Simulation summary

Task: estimate the HSE06 result for ordered Hf$_{0.5}$Ti$_{0.5}$GeO$_4$ [Cm].
Answer: calculated band gap 4.61 eV

Task: estimate the rVV10 result for Bi$_3$SbSe$_3$Te$_3$ [R3m] (remark: without LO-TO splitting).
Answer: highest zone-center phonon 163 cm⁻¹

Q: What does PBEsol give for Ba2AgCuAl6 [R-3m]?
A: The elastic constant C33 is 100.7 GPa, the elastic constant C44 is 24.82 GPa, the Poisson's ratio (Hill average) is 0.276, the longitudinal speed of sound in a polycrystal is 4.675 km/s, the transverse speed of sound in a polycrystal is 2.600 km/s and the elastic Debye temperature is 303.2 K.

Task: estimate the PBEsol result for InRhTi$_4$ [P4/mmm].
Answer: elastic constant C33 138.8 GPa, elastic constant C44 97.95 GPa, Poisson's ratio (Hill average) 0.300, longitudinal speed of sound in a polycrystal 5.624 km/s, transverse speed of sound in a polycrystal 3.007 km/s and elastic Debye temperature 392.9 K

Q: What does PBEsol give for W$_5$Nb [P-1]?
A: The calculated band gap is 0.00 eV.

Task: estimate the TM result for CsKPdCl4 [Pmmm].
Answer: formation energy -1.49 eV per atom

Q: What does HSE06 give for Ta$_2$PbO$_6$ [C2/m]?
A: The bulk modulus is 102 GPa.

Q: What does MACE-MPA-0 (machine-learned potential) give for TaAuCo [P63/mmc] (remark: without LO-TO splitting)?
A: The highest zone-center phonon is 196 cm⁻¹.

Q: What does r²SCAN give for ordered FrRb$_2$I$_{0.5}$Br$_{2.5}$ [C2/m]?
A: The density is 3.923 g/cm³, the mean distance to the nearest neighbour is 3.533 Å, the lattice constant a is 26.51 Å, the lattice constant b is 5.065 Å, the lattice constant c is 8.781 Å and the β of the conventional cell is 109.3 °.

Q: What does PET-OMAD-S (machine-learned potential) give for ordered In$_{0.8}$Ga$_{0.2}$Sb [Imm2] (+1.2% biaxial strain in the (001) plane)?
A: The energy relative to the unstrained cell is 1.623 meV/atom and the mean in-plane stress, positive in tension is 0.652 GPa.

Q: What does r²SCAN give for ordered GaMo$_{0.5}$W$_{0.5}$O$_4$F [P-4m2] (remark: doubtful: the cell and its end members may not have kept one structure)?
A: The energy of mixing from GaMoO4F and GaWO4F in the P4/nmm structure is 0.045 meV/atom.

Q: What does HSE06 give for ordered Hf$_{0.75}$Zr$_{0.25}$Se$_{1.25}$Te$_{0.75}$ [P3m1] (remark: doubtful: it includes the strain energy of another functional's geometry)?
A: The formation energy is -1.33 eV per atom.

Task: estimate the HSE06 result for CuHfSc$_2$ [P4/mmm] (+1% uniaxial strain along [001], other dimensions held).
Answer: calculated band gap 0.00 eV

Task: estimate the PBEsol result for BaCF [C2/m] (+2.4% biaxial strain in the (001) plane).
Answer: lowest optical phonon at the zone centre (negative if imaginary) 54.00 cm⁻¹, mean electronic relative permittivity 2.966 and long-wavelength refractive index (mean over directions) 1.722

Task: estimate the r²SCAN result for InIrTaLi [F-43m].
Answer: volume 15.8 Å³ per atom

Q: What does HSE06 give for MnCaF$_6$ [R-3] (+0.5% biaxial strain in the (0001) plane)?
A: The magnetic moment is 0.38 μB per atom.

Task: estimate the r²SCAN result for D019 InNi$_3$ (-1.6% uniaxial strain along [1-100]).
Answer: mean transverse strain 0.533 %

Q: What does PBEsol give for FrK4Br5 [Immm] (+3.6% uniaxial strain along [010])?
A: The calculated band gap is 4.05 eV.

Task: estimate the HSE06 result for Mg3ZnO4 [R-3m].
Answer: calculated smallest direct gap 5.176 eV

Task: estimate the PBEsol result for Ti3InN [Pm-3m] (-2% biaxial strain in the (001) plane).
Answer: mean in-plane stress, positive in tension -3.246 GPa

Q: What does PBEsol+DMFT give for ordered Hf$_{0.5}$Zr$_{0.5}$TiN [Pm]?
A: The largest lasting moment of a d shell in the paramagnet is 0.081 μB, the largest instantaneous moment of a d shell is 1.524 μB and the mass enhancement of the quasiparticles is 1.108.

Q: What does PBEsol give for ordered Si$_{0.5}$Sn$_{0.5}$ [P3m1] (-1.2% biaxial strain in the (10-10) plane)?
A: The calculated band gap is 0.00 eV.

Task: estimate the r2SCAN+D3(BJ) result for SnHf$_2$S$_4$Te$_2$ [Cm].
Answer: calculated band gap 0.00 eV

Q: What does PBEsol give for Al$_3$In$_4$P$_4$As$_3$ [R3m]?
A: The formation energy is -0.31 eV per atom.